Simulation summary

At the r2SCAN level, the (331) surface plane of FeRhSb in F-43m, cubic shows a surface energy of 1.19 J/m².
At the r2SCAN level, the (10-14) surface plane of Ca<sub>3</sub>Zn<sub>2</sub>S<sub>5</sub> in P3m1, trigonal (remark: may be polar) shows a surface energy of 0.54 J/m².
At the r2SCAN level, the (100) surface of KBa4B3N6 in Im-3m (remark: may be polar) shows a surface energy of 1.34 J/m².
At the r2SCAN+rVV10 level, the (0001) surface plane of ordered In<sub>0.5</sub>Ga<sub>0.5</sub>Se in R3m, rhombohedral shows a surface energy of 0.13 J/m².
At the r2SCAN level, the (211) surface plane of L21 ScPd<sub>2</sub>Ga shows a surface energy of 1.50 J/m².
According to r2SCAN+rVV10, the (110) surface plane of NiF<sub>2</sub> in Pbcn, orthorhombic has a surface energy of 0.87 J/m².
At the r2SCAN level, the (001) surface of NaLi2Mn4N3S in P4mm shows a surface energy of 0.35 J/m².
According to r2SCAN, the (011) surface of LiScO2 in Pnma has a surface energy of 1.23 J/m².
According to r2SCAN, the (021) surface plane of Na<sub>2</sub>Ti<sub>2</sub>NbTe<sub>5</sub> in Pmm2, orthorhombic has a surface energy of 0.43 J/m².
At the r2SCAN level, the (102) surface plane of GeTc<sub>2</sub>O<sub>6</sub> in P4<sub>2</sub>/mnm, tetragonal shows a surface energy of 1.80 J/m².
According to r2SCAN, the (100) surface plane of BaMo<sub>3</sub>O<sub>10</sub> in P2<sub>1</sub>/c, monoclinic has a surface energy of 0.22 J/m².
At the r2SCAN level, the (010) surface plane of La<sub>2</sub>Fe<sub>3</sub>CoGe<sub>4</sub> in C222, orthorhombic shows a surface energy of 1.24 J/m².
At the r2SCAN level, the (112) surface of MnFe3PtB4 in P42mc shows a surface energy of 1.91 J/m².
At the r2SCAN level, the (11-2) surface plane of W<sub>2</sub>Al<sub>4</sub>Si in C2/m, monoclinic shows a surface energy of 2.06 J/m².
According to r2SCAN, the (001) surface of Ta3W in P4/mmm has a surface energy of 2.74 J/m².
At the r2SCAN+rVV10 level, the (10-11) surface of NaRu(OH)6 in R-3 shows a surface energy of 0.45 J/m².
At the r2SCAN+rVV10 level, the (001) surface plane of CdIn<sub>2</sub>SnBi<sub>4</sub> in I-42m, tetragonal shows a surface energy of 0.48 J/m².
According to r2SCAN, the (011) surface plane of La<sub>2</sub>HfO<sub>5</sub> in Cmc2<sub>1</sub>, orthorhombic has a surface energy of 1.16 J/m².
At the r2SCAN+U level, the (110) surface plane of LuCuO<sub>3</sub> in Cmc2<sub>1</sub>, orthorhombic shows a surface energy of 1.04 J/m².
At the PBEsol level, the (001) surface plane of ZrTaCo<sub>2</sub> in P2<sub>1</sub>/m, monoclinic (non-spin-polarized) shows a surface energy of 2.04 J/m².
At the r2SCAN level, the (102) surface of FeCo4SiB2 in I4/mcm shows a surface energy of 2.06 J/m².
At the r2SCAN level, the (21-30) surface plane of hexagonal Fe<sub>3</sub>Sn shows a surface energy of 1.38 J/m².
According to r2SCAN, the (100) surface of Pt3Ge2 in Cmcm has a surface energy of 1.13 J/m².
At the r2SCAN+U level, the (101) surface of La5Cr5O14 in C2 shows a surface energy of 1.45 J/m².